DFT results

LAK ΔSCF on r2SCAN geometries gives a metal with a share of the trapped electrons at an O vacancy (charge 0) in low-density a-InGaZnO₄ (ρ = 5.53 g/cm³) (remark: not checked against measurements; a learned potential made the glass; some sites may ionize in a larger cell; some sites include a lasting rearrangement of the glass) a Ga 2p BE shift vs. the defect-free film's Ga mean (average of 22 Ga sites) of -0.50 eV, a lowest shift in Ga 2p core-electron binding energy (ΔCEBE) among 22 gallium sites, measured from the gallium mean in the defect-free film of -1.27 eV, a ΔBE(Ga 2p) relative to the Ga mean in the defect-free film (max of 22 Ga sites) of 0.31 eV, a 1σ scatter in ΔE_B(Ga 2p) over 22 sites where the atom is Ga of 0.34 eV, an In 3d BE shift vs. the defect-free film's In mean (average of 25 In sites) of -0.30 eV and a lowest shift in In 3d core-electron binding energy (ΔCEBE) among 25 indium sites, measured from the indium mean in the defect-free film of -1.30 eV.
r2SCAN ΔSCF gives a Ga atom (neighbours O at 1.81, 1.84, 1.84 and 1.88 Å; nearest metal Zn at 3.08 Å) in amorphous indium gallium zinc oxide with an atomic ratio of In:Ga:Zn = 1:3:2 (defect-free, quenched sample 7) (remark: not checked against measurements; a learned potential made the glass) a Ga 2p core-level binding energy shift relative to the Ga average in the defect-free film of 0.08 eV.
HSE06 ΔSCF on r2SCAN geometries predicts that a Ga atom (neighbours O at 1.80, 1.87, 1.89 and 1.90 Å; nearest metal Ga at 2.94 Å; 2.37 Å from the defect) at interstitial H (charge +1; as a hydroxyl; nearest metals Ga at 2.4 Å, Ga at 2.6 Å, Ga at 2.6 Å, Ga at 3.1 Å and Ga at 3.4 Å) in amorphous Ga₂O₃ (remark: not checked against measurements; a learned potential made the glass; includes a lasting rearrangement of the glass; without the cell's charged background, about 0.2 eV higher per unit of positive charge) has a Ga 2p core-level binding energy shift relative to the Ga average in the defect-free film of 0.44 eV.
PBEsol ΔSCF on r2SCAN geometries predicts that an O–Sn defect pair (ON–SnGa) in GaN (gallium mononitride) (charge 0, atom: Ga with 1 O at 1.91 Å and 3 N at 1.94 to 1.95 Å, 1.9 Å from the defect) (remark: such values missed their lab check, which had only other elements) has a Ga 2p BE shift vs. pristine crystal of 0.17 eV.
r2SCAN ΔSCF on HSE06 geometries gives a Ga atom (bonded to 4 N at 1.93 to 1.96 Å; 1.7 Å into the GaN from the interface at the N face (000-1) of GaN) in a stack of Al₂O₃/GaN(0001) (remark: atoms' shifts narrowly missed their lab check; one small model of the interface; the glass has partly ordered) a Ga 2p chemical shift from the average binding energy in the bulk-like region of the GaN of 0.12 eV.
LAK ΔSCF on r2SCAN geometries predicts that a Ga atom (with a share of the trapped electrons; neighbours O at 1.84, 1.95 and 1.95 Å; nearest metal Ga at 2.41 Å; 2.42 Å from the defect) at interstitial H (charge -1; as a hydroxyl; nearest metals Ga at 2.3 Å, Ga at 2.4 Å, Ga at 2.4 Å, Ga at 2.9 Å and Ga at 3.0 Å) in amorphous Ga-Zn-O with Ga:Zn = 5:1 (remark: not checked against measurements; a learned potential made the glass; metals trap two of the electrons, and in HSE06 such forms are almost never as stable as charge +1; without the cell's charged background, about 0.2 eV higher per unit of positive charge) has a Ga 2p core-level binding energy shift relative to the Ga average in the defect-free film of -0.88 eV.
HSE06 ΔSCF on r2SCAN geometries predicts that a metal with a share of the trapped electrons at an O vacancy (charge 0) in amorphous indium gallium zinc oxide with an atomic ratio of In:Ga:Zn = 2:1:1 (remark: not checked against measurements; a learned potential made the glass; some sites may ionize in a larger cell) has a Ga 2p BE shift vs. the defect-free film's Ga mean (average of 16 Ga sites) of -0.28 eV, a lowest shift in Ga 2p core-electron binding energy (ΔCEBE) among 16 gallium sites, measured from the gallium mean in the defect-free film of -0.59 eV, a ΔBE(Ga 2p) relative to the Ga mean in the defect-free film (max of 16 Ga sites) of 0.09 eV, a 1σ scatter in ΔE_B(Ga 2p) over 16 sites where the atom is Ga of 0.20 eV, a Zn 2p BE shift vs. the defect-free film's Zn mean (average of 5 Zn sites) of 0.18 eV and a lowest shift in Zn 2p core-electron binding energy (ΔCEBE) among 5 zinc sites, measured from the zinc mean in the defect-free film of -0.19 eV.
HSE06 ΔSCF on r2SCAN geometries predicts that a Ga atom (with a share of the trapped electrons; neighbours O at 1.86, 1.88 and 1.89 Å; nearest metal Ga at 2.45 Å; 1.58 Å from the defect) at an O vacancy (charge 0; the missing O was bonded to 1 In and 2 Ga; nearest metals Ga at 1.4 Å, Ga at 1.6 Å, In at 2.6 Å, In at 3.8 Å and In at 3.9 Å) in amorphous In-Ga-O with In:Ga = 1:1 (remark: not checked against measurements; a learned potential made the glass) has a Ga 2p core-level binding energy shift relative to the Ga average in the defect-free film of -0.49 eV.